## Cr2Mn(10-11) slab in P-3m1, No. 164, 9.9 Å thick film
HISS results
remark: doubtful: it includes the strain energy of another functional's geometry
surface energy: 4.1 J/m²

## ZnGaAsS(11-20) slab in R3m, No. 160, 9.8 Å thick film
r2SCAN+D3(BJ) results
surface energy: 0.8 J/m²

## ordered InAs0.5Sb0.5(101) slab in P4/nmm, No. 129, 8.5 Å thick film
DFT-PBEsol results
surface energy: 0.4 J/m²

## Pd7Cu4Ga(10-10) slab in P-3m1, No. 164, 11.0 Å thick film
DFT-PBEsol results
surface energy: 1.8 J/m²

## CsBiSTe(11-20) slab in R3m, No. 160, 6.5 Å thick film
DFT (r2SCAN) results
surface energy: 0.3 J/m²

## BaCaSn(010) slab in Pnma, No. 62, 10.5 Å thick film
MS1 results
remark: doubtful: it includes the strain energy of another functional's geometry
surface energy: 0.6 J/m²

## CuBiO2(010) slab in C2/m, No. 12, 5.4 Å thick film
r2SCAN+D3(BJ) results
surface energy: 0.7 J/m²

## VCo4Ga3(100) slab in I4/mmm, No. 139, 10.0 Å thick film
DFT-PBEsol results
surface energy: 1.9 J/m²

## Li2TaO3 in C2/m, (010) surface, 13.2 Å film
SevenNet-0 (machine-learned potential) results
surface energy: 1.5 J/m²

## Ti2WNi in P4/mmm, (110) surface, 8.8 Å film
TM results
remark: doubtful: it includes the strain energy of another functional's geometry
surface energy: 2.7 J/m²

## Ca4Sn2N(001) slab in I41/amd, No. 141, 7.2 Å thick film
hybrid DFT (HSE06) results
remark: doubtful: it includes the strain energy of another functional's geometry
surface energy: 0.6 J/m²

## Ba2PtSi in Amm2, (010) surface, 7.5 Å film
DFT-PBEsol results
surface energy: 0.8 J/m²

## CoNiSi4(100) slab in Pmmn, No. 59, 3.8 Å thick film
DFT-PBEsol results
surface energy: 1.7 J/m²

## KCNSe(010) slab in P21/c, No. 14, 7.5 Å thick film
PET-MAD-S 1.6 (machine-learned potential) results
surface energy: 0.1 J/m²

## SrRhZnIn in R3m, (11-20) surface, 6.6 Å film
optPBE-vdW results
remark: doubtful: it includes the strain energy of another functional's geometry
surface energy: 0.8 J/m²

## ordered Hg0.5Zn0.5Te(100) slab in Pna21, No. 33, 7.7 Å thick film
vdW-DF-C09 results
remark: doubtful: it includes the strain energy of another functional's geometry
surface energy: 0.3 J/m²

## BeZnS2(010) slab in Cm, No. 8, 7.2 Å thick film
r2SCAN+D4 results
surface energy: 0.7 J/m²

## Sc4RhInGa2(10-10) slab in R-3m, No. 166, 6.8 Å thick film
HSE12s results
remark: doubtful: it includes the strain energy of another functional's geometry
surface energy: 1.3 J/m²

## ScZr5Ru4(101) slab in P4/mmm, No. 123, 12.7 Å thick film
DFT-PBEsol results
surface energy: 2.3 J/m²

## IrPTe(001) slab in P21/c, No. 14, 6.0 Å thick film
TPSS results
remark: doubtful: it includes the strain energy of another functional's geometry
surface energy: 0.9 J/m²

## Ag3CuAl3(110) slab in I4mm, No. 107, 10.5 Å thick film
r2SCAN+rVV10 results
surface energy: 1.2 J/m²

## PtPd3Ni4(100) slab in I4/mmm, No. 139, 7.5 Å thick film
DFT-PBEsol results
surface energy: 2.2 J/m²

## InGaTe3 in P21/c, (001) surface, 16.6 Å film
DFT (r2SCAN) results
surface energy: 0.3 J/m²

## Ir4Co5(110) slab in I4/mmm, No. 139, 11.0 Å thick film
DFT (r2SCAN) results
surface energy: 2.6 J/m²

## TiTcCoSn(110) slab in F-43m, No. 216, 8.7 Å thick film
DFT (r2SCAN) results
surface energy: 2.1 J/m²

## MgYPt4Al2(11-20) slab in R-3m, No. 166, 10.7 Å thick film
DFT (r2SCAN) results
surface energy: 1.5 J/m²

## ZrMo4(100) slab in I4/m, No. 87, 3.6 Å thick film
DFT (r2SCAN) results
surface energy: 2.8 J/m²

## Ti5Pd3(110) slab in P4/mmm, No. 123, 8.2 Å thick film
DFT-PBEsol results
surface energy: 2.1 J/m²

## MgHfAs2(10-10) slab in R-3m, No. 166, 6.6 Å thick film
DFT-PBEsol results
surface energy: 1.3 J/m²

## Au5Cu3(110) slab in P4/mmm, No. 123, 10.0 Å thick film
r2SCAN+SOC results
remark: doubtful: it includes the strain energy of another functional's geometry
surface energy: 1.3 J/m²

## Cd2ZnTe3(100) slab in C2, No. 5, 20.2 Å thick film
PET-MAD-S 1.6 (machine-learned potential) results
surface energy: 0.3 J/m²

## ordered In0.5Al0.5Se(11-20) slab in R3m, No. 160, 3.7 Å thick film
DFT-PBEsol results
surface energy: 0.2 J/m²